First-principles data

compound & symmetry & case & theory & lowest optical phonon at the zone centre (negative if imaginary) [cm⁻¹] \\
\hline
Cd$_{5}$MgTe$_{6}$ & P3m1, No. 156 & - & DFT (r2SCAN) & 18.62 \\
VSi & Cmmm, No. 65 & - & MACE-MPA-0 (machine-learned potential) & 19.89 \\
InAl$_{5}$N$_{6}$ & P31m, No. 157 & - & PET-OMAD-S (machine-learned potential) & 165.9 \\
NiCo$_{2}$Fe & R$\bar{3}$m, No. 166 & - & PET-OMat-S (machine-learned potential) & 82.85 \\
Al$_{2}$InSb$_{3}$ & P3m1, No. 156 & +1% uniaxial strain along [0001], other dimensions held & SevenNet-l3i5 (machine-learned potential) & 32.63 \\
SnPbP$_{2}$ & P3m1, No. 156 & - & PBE+D3(BJ) & 33.23 \\
B20 CoSi & P2$_{1}$3, No. 198 & +3.6% biaxial strain in the (001) plane, other dimensions held & DFT (PBEsol) & 154.7 \\
In$_{2}$Si$_{3}$O$_{9}$ & P6$_{3}$/mcm, No. 193 & - & MACE-MPA-0 (machine-learned potential) & 88.90 \\